DFT results

optB88-vdW run on tetragonal BaLa2Zn3 (110) surface [P4/mmm], 5.3 Å slab finished: theoretical band-gap energy = 0.00 eV
HISS run on orthorhombic KAs [P212121] finished: theoretical band-gap energy = 1.54 eV
r2SCAN+SOC run on orthorhombic Mg3IrCu [Cmcm] finished: theoretical band-gap energy = 0.00 eV
HSE06 run on orthorhombic Fe5Ga (100) surface [Cmmm], 7.8 Å slab finished: theoretical band-gap energy = 0.00 eV